When AlGaNp (P6/mmm, hexagonal) is calculated with TM (remark: doubtful), the DOS within ~0.4 eV of E_F is 1.307 states/eV per atom, the spin polarization near the Fermi level is -8.26 % and the largest on-site spin moment is 3.305 μ_B.
When Al3CoNi2 (P4/mmm, tetragonal) is calculated with r2SCAN, the incompressibility is 184 GPa.